Calculated properties

crystal, symmetry, case, method, remark, result
Pd (palladium), Fm3̄m, pure shear stress on the (111) plane in the [11̄0] direction, r2SCAN, "not checked against measurements; a lower, probably false magnetic state was set aside", engineering shear strain γ at the ideal shear strength 17.5 %
oxygen interstitial defect in amorphous In-Ga-Zn oxide of metal composition In:Ga:Zn = 1:4:1, -, "at a site where it rests at charge 0 as a peroxide ion, with O bonded to In at 2.17 Å, In at 2.23 Å, and O bonded to Ga at 1.93 Å, Ga at 2.02 Å", HSE06 (relaxed in HSE06), "a learned potential made the glass; not checked against measurements, and a related check on crystals missed; one site in one model", effective Hubbard correlation energy U of the defect -0.65 eV
wurtzite Ga₀.₇₅Sc₀.₂₅N with 12.5% La on the cation sublattice, -, "σ = 0, single SQS configuration, Ga₃₀Sc₁₂La₆N₄₈", HSE06, not checked against measurements, a lattice parameter 3.387 angstrom; unit-cell dimension along the c axis 5.281 angstrom
the gas-phase reaction AsF3 + NH3 → AsF2(NH2) + HF, -, -, CCSD(T)//PBE0-D3(BJ), not checked against measurements; the barrier from the reactants' complex may be much higher, single-step enthalpy of the transition state relative to separated reactants at 298 K 60.4 kJ/mol
formation of SiH₃* and H* from SiH₄* on the Ni/Si-terminated NiSi(111) slab at an initial coverage of 2.6 Si* per nm², -, slab cell with a surface area of 1.16 nm², RPBE//rev-vdW-DF2, -, reverse activation energy relative to the separately adsorbed products 1.23 eV; apparent activation energy relative to the gas-phase reactant 0.63 eV
bare ruthenium(0001), -, "reaction Si(OH)(OtBu)3 → Si(OtBu)3* + OH* (Si(OH)(OtBu)3 = tris(tert-butoxy)(hydroxy)silane), in-plane cell area 1.01 nm²", RPBE//r2SCAN+rVV10, not checked against measurements, "annealed-surface reaction energy, separated reactants to adsorbed products 1.68 eV"
ZrO₂ (zirconia), P4₂/nmc, Ta substitutional on Zr, HSE06, this charge state isn't settled, "nearest-neighbour Ta–O distance, charge state +1 1.93 angstrom; magnitude of the Ta displacement from its lattice site for defect charge +1 0.01 angstrom; nearest-neighbour Ta–O distance, charge state 0 2.01 angstrom; magnitude of the Ta displacement from its lattice site for defect charge 0 0.01 angstrom; nearest-neighbour Ta–O distance, charge state -2 2.06 angstrom; magnitude of the Ta displacement from its lattice site for defect charge -2 0.32 angstrom"
ZrBe₅, P6/mmm, r²SCAN geometry, HSE06 + Boltzmann transport with a constant mean free path, not checked against measurements, "transverse orbital magnetoresistance Δρ/ρ at Bλ = 100 T nm (averaged over three axes) 1.7 %; transverse orbital magnetoresistance Δρ/ρ at Bλ = 1000 T nm (averaged over three axes) 74 %; longitudinal Lorentz-force magnetoresistance Δρ/ρ_0 (three-axis mean, B × mean free path = 100 T nm) 0.43 %; longitudinal Lorentz-force magnetoresistance Δρ/ρ_0 (three-axis mean, B × mean free path = 1000 T nm) 6.0 %"